{"formula": "LiCrS2", "sg": "C2/m", "case": "ε_biax = +1.6% in the (001) plane, all other strains zero", "xc": "HSE06", "largest local spin magnetic moment μ_spin [μB]": 2.996, "expt.": "unstrained LiCrS2 (phase not stated): ordered moment 2.26 μB (for Cr, 4.2 K)"}
{"formula": "VP2O7", "sg": "P21", "xc": "PBE+U", "largest local spin magnetic moment μ_spin [μB]": 1.023}
{"formula": "Sc5NiN6", "sg": "P-3m1", "xc": "LDA", "largest local spin magnetic moment μ_spin [μB]": 0.527}
{"formula": "Ca2HfVO6", "sg": "P4/mmm", "xc": "PBE", "remark": "doubtful", "largest local spin magnetic moment μ_spin [μB]": 0.652}